First-principles data

monoclinic zirconia (P2_1/c, monoclinic), calcium–titanium complex (CaZr–TiZr), in its lowest form at each charge by DD-r2SCAN (remark: the pair may not be bound; not checked against measurements) → E(-3/-2) - E_VBM 4.68 eV, pressure derivative of the (-2/-3) level position above the valence-band maximum 21 meV/GPa, ∂(E_CBM − ε(-2/-3))/∂P -19 meV/GPa
monoclinic HfO2 (P21/c), C on O's site next to Ca on Hf's site, in its lowest form at each charge by hybrid DFT (HSE06) (remark: not checked against measurements) → E(-1/0) - E_VBM 3.46 eV, pressure derivative of the (0/-1) level position above the valence-band maximum 4 meV/GPa, ∂(E_CBM − ε(0/-1))/∂P -4 meV/GPa
wurtzite ZnO (P63mc), P on O's site, net spin 0 μB at charge +5 and 1 μB at charge +4, in a metastable form at charge +5 by hybrid DFT (HSE06) (remark: it has rearranged away from the named sites; the same atoms are lower as another defect; one charge is never the lowest (negative U); an unsure charge correction) → E(+4/+5) - E_VBM 1.18 eV, E_CBM - E(+4/+5) 1.36 eV
zircon-type hafnium silicate, substitutional potassium impurity at the hafnium site (KHf) by hybrid DFT (HSE06) (remark: the host's gap may be too narrow) → E(-2/-1) - E_VBM 1.32 eV, E_CBM - E(-2/-1) 5.92 eV, E(-3/-2) - E_VBM 1.58 eV, E_CBM - E(-3/-2) 5.67 eV
zinc-blende ZnTe, substitutional lead impurity at the zinc site (PbZn) by DD-RSH-CAM (remark: spin-orbit coupling matters here, and is left out; a charge may not be stable) → E(-1/0) - E_VBM 2.69 eV, E_CBM - E(-1/0) 0.12 eV, E(-2/-1) - E_VBM 2.70 eV, E_CBM - E(-2/-1) 0.11 eV